Computed values

HSE06@PBE run on Ag₂TaNbO₆ (space group Amm2, #38) finished: calculated smallest direct gap = 3.327 eV
SevenNet-l3i5 (machine-learned potential) run on Cu₂Co₃Ni₃ (space group P4mm, #99) finished: bulk modulus = 212 GPa
MACE-MPA-0 (machine-learned potential) run on Cs₂Fe₂Cl₃I₃ (space group Cm, #8) (remark: doubtful: it relaxed to a cell whose proportions differ from the given one's by over 8%; without LO-TO splitting) finished: highest zone-center phonon = 271 cm⁻¹
HSE06@PBE run on HfGeO4 (space group P-4m2) finished: calculated smallest direct gap = 2.409 eV
PBE run on Hg₂AsF (space group P6̄m2, #187), under biaxial strain of +0.75% in the (0001) plane finished: strain normal to the (0001) plane = -0.315 %
PET-OMat-S (machine-learned potential) run on Pd₆MoSi₆ (space group P6/mmm, #191) finished: lowest optical phonon at the zone centre (negative if imaginary) = -106.3 cm⁻¹
r2SCAN run on LaMgGe (space group I4₁md, #109), lattice parameters set to LaAlGe values finished: density of states within about 0.2 eV of the Fermi level = 0.751 states/eV per atom
PBE run on HfSiC₂ (space group R3m, #160) finished: volume = 13.3 Å³ per atom